Task: estimate the r2SCAN result for paired Mg-on-Tb and Tb-on-Mg antisites in NiMgTb in Cmcm (charge: 0).
Answer: close anti-site pair energy 1.11 eV

Task: estimate the r2SCAN result for paired Cu-on-La and La-on-Cu antisites in Cu2La6C in P2_1/c (charge: 0).
Answer: close anti-site pair energy 2.24 eV

Task: estimate the r2SCAN result for Hg and Mg on each other's sites in MgHgS2 in R3m (charge: 0).
Answer: close anti-site pair energy -0.05 eV

Task: estimate the r²SCAN+U result for paired Te-on-V and V-on-Te antisites in alpha-VO4Te in P2_1/c (charge: 0).
Answer: close anti-site pair energy 2.94 eV

Q: What does r2SCAN give for paired Al-on-Y and Y-on-Al antisites in Al3YC3 in P6_3/mmc (charge: 0)?
A: The close anti-site pair energy is 3.96 eV.

Q: What does r2SCAN give for Mg and V on each other's sites in Mg2V2O7 in P-1 (charge: 0)?
A: The close anti-site pair energy is 2.91 eV.

Task: estimate the r2SCAN result for paired B-on-Be and Be-on-B antisites in RBBF in R-3c (charge: 0).
Answer: close anti-site pair energy 1.56 eV

Q: What does r2SCAN give for Sn and V on each other's sites in SnV2O7 in Pa-3 (charge: 0)?
A: The close anti-site pair energy is 2.51 eV.

Q: What does r2SCAN give for paired Ba-on-La and La-on-Ba antisites in LaBa2SbO6 in C2/m (charge: 0)?
A: The close anti-site pair energy is 1.85 eV.

Q: What does r²SCAN+rVV10 give for Sb and Te on each other's sites in Sb8Te9 in R-3m (charge: 0)?
A: The close anti-site pair energy is 0.33 eV.

Q: What does r2SCAN give for Fe and Ge on each other's sites in YFe4Ge2 in P42/mnm (charge: 0)?
A: The close anti-site pair energy is 1.58 eV.

Q: What does r²SCAN+rVV10 give for paired B-on-Nd and Nd-on-B antisites in Nd2BC in C2/m (charge: 0) (remark: ends as another defect, in which an exchanged atom lies far from the site that it was given)?
A: The close anti-site pair energy is 5.53 eV.

Task: estimate the r2SCAN result for Ge and Ru on each other's sites in La2Ru3Ge5 in Ibam (charge: 0).
Answer: close anti-site pair energy 1.85 eV

Task: estimate the r2SCAN result for Al and Ga on each other's sites in ZnGaAlO4 in Imma (charge: 0).
Answer: close anti-site pair energy -0.05 eV

Q: What does r2SCAN give for paired Ca-on-Ru and Ru-on-Ca antisites in RuCa4O6 in R-3c (charge: 0)?
A: The close anti-site pair energy is 3.27 eV.

Task: estimate the r2SCAN result for Fe and Si on each other's sites in YFe2Si2 in I4/mmm (charge: 0).
Answer: close anti-site pair energy 2.37 eV